r2SCAN+U run on Mn6SbO12 (R-3, No. 148) finished: theoretical density = 5.35 g/cm³
DFT-HSE06 run on calcium neptunium molybdenum oxide (Ca2NpMoO6) (P21/c, No. 14) finished: largest sphere-integrated Np moment magnitude = 2.00 μB, largest sphere-integrated Mo moment magnitude = 1.63 μB
r2SCAN+rVV10 run on cesium lutetium sulfide (CsLuS2) (R-3m, No. 166) finished: band-gap shift per unit pressure = -50.8 meV/GPa, computed band-gap deformation potential dE_g/d ln V = 2.54 eV, computed rate of change of the minimum vertical gap with the natural logarithm of volume = 1.64 eV, inverse volume compressibility = 49.9 GPa
r2SCAN+U run on MgV3O8 (P21/c) finished: E_VBM − E_VBM(opposite spin) = 1.38 eV, opposite-spin CBM relative to the overall CBM = 0.06 eV
DFT-r2SCAN run on intermetallic Ba5La (P2/m, No. 10) finished: theoretical density = 3.81 g/cm³
DFT-r2SCAN run on intermetallic Ba3Ag2Ga2 (C2/m, No. 12) finished: optical absorption per unit volume of a small spherical particle in water between 400 and 700 nm = 28 μm²/μm³, optical absorption per unit volume of a small spherical particle in water between 700 and 1350 nm = 7.8 μm²/μm³
DFT-r2SCAN run on intermetallic Co5RhAl6 (Cmmm, No. 65) finished: average Bader charge of Co = -1.87 e, average Bader charge of Rh = -2.77 e, average Bader charge of Al = 2.02 e
DFT-r2SCAN run on niobium vanadium silicide (Nb5V5Si6) (Pm, No. 6) finished: N_4d(EF) of Nb in states/(eV·Nb atom) = 0.83, N_3d(EF) of V in states/(eV·V atom) = 0.85, N_3p(EF) of Si in states/(eV·Si atom) = 0.076
DFT-r2SCAN run on barium strontium calcium oxide (Ba2SrCaO4) (P2/m, No. 10) finished: average Bader charge of Ba = 1.46 e, average Bader charge of Sr = 1.54 e, average Bader charge of Ca = 1.56 e, average Bader charge of O = -1.51 e
DFT-r2SCAN run on VCrPd (P4/nmm) finished: atomic volume = 13.9 Å^3/atom
DFT-r2SCAN run on intermetallic Mg4Cu3Ag (P4/mmm, No. 123) finished: heat of formation = -0.09 eV atom⁻¹
DFT-HSE06 run on CaAsP (Pm, No. 6) finished: computed band-gap energy = 0.10 eV
DFT-r2SCAN run on BaCaCuSi3 (Fmmm) finished: reflectivity at 450 nm = 41 %, reflectivity at 550 nm = 39 %, reflectivity at 633 nm = 38 %, reflectivity at 650 nm = 39 %
r2SCAN+U run on TlFe(PO4)2 (C2/m, No. 12) finished: mean Tl Bader volume = 15.4 Å³, mean Fe Bader volume = 7.5 Å³, mean P Bader volume = 2.8 Å³, mean O Bader volume = 14.4 Å³
DFT-r2SCAN run on strontium cobalt nickel arsenide (SrCoNiAs2) (I-4m2, No. 119) finished: imaginary dielectric function ε2 (interband only) at 0.5 eV = 49, imaginary dielectric function ε2 (interband only) at 0.75 eV = 28, imaginary dielectric function ε2 (interband only) at 1 eV = 18, imaginary dielectric function ε2 (interband only) at 1.25 eV = 14, imaginary dielectric function ε2 (interband only) at 1.5 eV = 13, imaginary dielectric function ε2 (interband only) at 2 eV = 8.8
DFT-r2SCAN run on intermetallic Ba2Au4In3Bi (P-4m2, No. 115) finished: 5p-projected electron count per Ba site in the occupied bands = 6.0, DOS-weighted average of E − EF over occupied Ba 5p states = -14.03 eV, 5d-projected electron count per Au site in the occupied bands = 9.7, DOS-weighted average of E − EF over occupied Au 5d states = -4.70 eV, 5s-projected electron count per In site in the occupied bands = 1.5, DOS-weighted average of E − EF over occupied In 5s states = -5.41 eV
DFT-r2SCAN run on Ca3HfNb3N8 (R-3m) finished: optical absorption per unit volume of a small spherical particle in water between 400 and 700 nm = 7.4 μm²/μm³, optical absorption per unit volume of a small spherical particle in water between 700 and 1350 nm = 6.6 μm²/μm³
DFT-r2SCAN run on intermetallic K2Ga3 (I4/mmm, No. 139) finished: heat of formation = -0.23 eV atom⁻¹
DFT-r2SCAN run on strontium beryllium uranium sulfide (Sr2BeUS5) (Cmc21, No. 36) finished: 6d-projected electron count per U site in the occupied bands = 2.4, 5f-projected electron count per U site in the occupied bands = 2.9, occupied U 5f band centre relative to the VBM = -1.25 eV, 3p-projected electron count per S site in the occupied bands = 4.8, occupied S 3p band centre relative to the VBM = -3.21 eV
DFT-r2SCAN run on intermetallic Ta6FeRu5 (Immm, No. 71) finished: maximum spin moment within an atomic sphere = 2.13 μB
r2SCAN+rVV10 run on Cs2SiAs2 (Ibam, No. 72) finished: electron band mass = 0.85 m₀
r2SCAN shifted to the HSE06 gap run on CaB2S4 (Cccm, No. 66) finished: long-wavelength limit of the optical refractive index n∞ = 2.23, ion-clamped dielectric constant = 4.99, refractive index at a wavelength of 589 nm = 2.30, static electronic birefringence = 0.156, optical anisotropy Δn (589 nm) = 0.173, Abbe number (νd) = 26
r2SCAN+rVV10 run on LaGdO2I2 (P4mm, No. 99) finished: heat of formation = -3.04 eV atom⁻¹
r2SCAN+rVV10 run on cesium praseodymium erbium telluride (Cs3Pr2ErTe6) (C2/m, No. 12) finished: electron band mass = 0.48 m₀
r2SCAN+U+rVV10 run on rubidium lithium cobalt bromide (RbLiCoBr4) (P21/m, No. 11) finished: electron band mass = 32.00 m₀
DFT-r2SCAN run on erbium disilicide (ErSi2) (Cmcm, No. 63) finished: reflectivity at 450 nm = 45 %, reflectivity at 550 nm = 45 %, reflectivity at 633 nm = 49 %, reflectivity at 650 nm = 49 %
DFT-r2SCAN run on Hf3Cu2Zn4 (C2/m) finished: plasma energy ħω_p = 4.52 eV, Fermi-surface rms average of vF = 4.09 ×10⁵ m/s, ρ·λ = 10.6 ×10⁻¹⁶ Ω m², smallest intraband plasma frequency = 3.79 eV, maximum plasma frequency = 5.54 eV, figure of merit ρλ along the optimal transport axis = 7.26 ×10⁻¹⁶ Ω m²
DFT-r2SCAN run on strontium copper ruthenium oxide (SrCuRuO5) (C2/c, No. 15) finished: μ0M = 0.12 T, electron spin polarisation at εF = 99 %
DFT-r2SCAN run on intermetallic Hf4Ru3Pd (Pmmm, No. 47) finished: bare Drude plasma energy = 4.64 eV, lowest unscreened intraband plasma energy over electric-field directions = 4.36 eV, lowest-energy plasmon = 12.39 eV, percentage of solar radiation absorbed by an opaque slab = 45 %, daylight transmittance of a 10 nm film = 29 %, width of the energy range where the principal components of Re ε differ in sign = 0.00 eV
r2SCAN+rVV10 run on RbNpH2Br8 (P-1, No. 2) finished: effective hole mass for density of states calculations = 7.3 m₀, NV (300 K) = 5e+20 cm⁻³, energy separation to the next valence band of the same spin = 0.22 eV
DFT-r2SCAN run on intermetallic Ca3Au14Bi (P3m1, No. 156) finished: mean Ca Bader volume = 13.4 Å³, mean Au Bader volume = 21.2 Å³, mean Bi Bader volume = 27.2 Å³
r2SCAN with spin–orbit coupling run on rubidium magnesium chloride (Rb3MgCl5) (I4/mcm, No. 140) finished: magnitude of the valence-band spin splitting = 0.00 meV, valence-band spin-splitting coefficient α = 0.00 eV Å, conduction-band spin splitting = 0.00 meV, k-linear conduction-band spin-splitting coefficient = 0.00 eV Å